compound & symmetry & case & functional & remark & result \\
\hline
Ba$_2$GeTe$_2$Se$_2$ & P2$_1$/m, No. 11 & - & r²SCAN+rVV10 & - & enthalpy of formation -1.45 eV/atom \\
YGe$_3$ & Cmcm, No. 63 & - & r2SCAN & - & √⟨u²⟩ per Cartesian component for Y at 0 K 0.037 Å; √⟨u²⟩ per Cartesian component for Ge at 0 K 0.044 Å \\
BaPr2ZnS5 & I4/mcm & - & r2SCAN & - & constant-volume specific heat capacity at 298 K 0.325 kJ/(kg K) \\
Pt$_3$CrO$_8$ & P6$_3$mc, No. 186 & - & r2SCAN & - & vibrational free energy at 50 K 76 meV atom⁻¹; vibrational free energy at 100 K 75 meV atom⁻¹; vibrational free energy at 200 K 68 meV atom⁻¹; vibrational free energy at 298 K 55 meV atom⁻¹; vibrational free energy at 600 K -19 meV atom⁻¹; vibrational free energy at 1000 K -172 meV atom⁻¹ \\
MgB$_2$C$_2$ & Cmce, No. 64 & - & r2SCAN & - & √⟨u²⟩ per Cartesian component for Mg at 0 K 0.054 Å; √⟨u²⟩ per Cartesian component for B at 0 K 0.050 Å; √⟨u²⟩ per Cartesian component for C at 0 K 0.051 Å \\
KHgAs & P6$_3$/mmc, No. 194 & electrons in the conduction band & r²SCAN + SOC & The undoped crystal's own electrons and holes change the coefficient by 10 μV/K or more up to 10¹⁹ per cm³ at 300 K, up to 10¹⁹ at 600 K and up to 10²⁰ at 900 K, and the second set's often at heavier doping and lower temperature too. Those values hang on the gap, and on giving electrons and holes the same relaxation time. r2SCAN usually makes a gap too narrow. HSE06 gives these bands a gap of 0.18 eV & Seebeck coefficient α for a doping density of 1e+18/cm³ at room temperature -83 μV/K; Seebeck coefficient α for a doping density of 1e+19/cm³ at room temperature -113 μV/K; Seebeck coefficient α for a doping density of 1e+20/cm³ at room temperature -53 μV/K \\
Zr3Ni2Pd2Sb4 & Pm & - & r²SCAN + SOC & The undoped crystal's own electrons and holes change the coefficient by 10 μV/K or more up to 10²¹ per cm³ at 300 K, up to 10²¹ at 600 K and up to 10²¹ at 900 K, and the second set's often at heavier doping and lower temperature too. Those values, of which some even have their sign reversed, hang on the overlap, and on giving electrons and holes the same relaxation time. HSE06 gives these bands no gap & intrinsic conductivity normalised by the scattering time τ along the axis of highest σ at room temperature 50 ×10¹⁸ per Ω m s; intrinsic conductivity normalised by the scattering time τ along the axis of highest σ at 600 K 53 ×10¹⁸ per Ω m s; intrinsic conductivity normalised by the scattering time τ along the axis of highest σ at 900 K 56 ×10¹⁸ per Ω m s; relaxation-time-normalized conductivity at room temperature (undoped, second-highest principal value) 35 ×10¹⁸ per Ω m s; relaxation-time-normalized conductivity at 600 K (undoped, second-highest principal value) 34 ×10¹⁸ per Ω m s; relaxation-time-normalized conductivity at 900 K (undoped, second-highest principal value) 33 ×10¹⁸ per Ω m s \\
ordered Cd$_{0.5}$Zn$_{0.5}$Se & Pmn2$_1$, No. 31 & - & r²SCAN+rVV10 & - & spontaneous polarisation 52.8 μC/cm²; upper-bound estimate of the polarization reversal barrier E$_b$ 139 meV atom⁻¹; polar double-well depth (upper bound) 139 meV atom⁻¹; ideal polarisation reversal field (upper limit) 30.6 MV/cm; nonpolar reference energy per atom above the polar state 139 meV atom⁻¹ \\
Hf$_3$Cu$_4$Ge$_2$ & P$\bar{6}$2m, No. 189 & - & PBEsol + SOC & - & maximum phonon energy 33 meV \\
Ca3AsBr3 & Pm-3m & - & r²SCAN+rVV10 & - & Ca–As nearest-neighbor distance 2.94 Å; Ca–Br nearest-neighbor distance 2.94 Å \\
CuInSiS$_4$ & I$\bar{4}$, No. 82 & - & r2SCAN & - & constant-volume specific heat capacity at 298 K 0.454 kJ/(kg K) \\
ordered HfSe$_{1.5}$S$_{0.5}$ & Pmn2$_1$, No. 31 & T = 300 K & r²SCAN+rVV10 & - & κ-weighted median phonon group velocity for transport along the most conductive direction 2.4 km s⁻¹; median lifetime of heat-carrying phonons along the direction of highest thermal conductivity 22 ps \\
HfNb(PO4)3 & R3c & - & r2SCAN & - & largest electro-optic tensor element r$_{ij}$ 2.93 pm/V; maximum n³r 15.3 pm/V; maximum n³r/ε with ε along the applied field 1.53 pm/V \\
K$_2$Pb$_2$O$_3$ & I2$_1$3, No. 199 & - & r2SCAN & - & high-frequency dielectric constant 4.68; vibrational part of the static dielectric constant 5.03; RI 2.16; refractive index anisotropy (Δn) 0.000; R (below E$_g$) 0.135; electronic contribution to the polarizability 19.8 Å³ per formula unit \\
Ba2TbSbO6 & Fm-3m & holes & r²SCAN + SOC & - & maximum PF/τ at room temperature 34 ×10¹⁰ W/(m K² s); maximum PF/τ at 600 K 58 ×10¹⁰ W/(m K² s); maximum PF/τ at 900 K 66 ×10¹⁰ W/(m K² s) \\
Mg2HgCdSe4 & I-42m & - & r²SCAN+rVV10 & - & mean vibrational wavenumber of the Mg sublattice 248 cm^-1; mean vibrational wavenumber of the Hg sublattice 59 cm^-1; mean vibrational wavenumber of the Cd sublattice 100 cm^-1; mean vibrational wavenumber of the Se sublattice 141 cm^-1 \\